Compound & Symmetry & Method & PBEsol mean coefficient of linear thermal expansion (CLTE) between 300 and 1000 K [ppm/K] & PBEsol coefficient of linear thermal expansion (CLTE) at 300 K, averaged over the three axes [ppm/K] & Thermodynamic Gruneisen parameter γ_th from PBEsol at T = 300 K & lab value \\
\hline
L12 TiAl3 & Pm-3m & PBEsol, quasi-harmonic to first order & 13.3 & 12.0 & 1.64 & TiAl3 (I4/mmm): linear thermal expansion coefficient 13.5 10⁻⁶/K \\
Heusler Ru2NbAl & - & PBEsol, quasi-harmonic to first order & 6.6 & 6.2 & 1.75 & - \\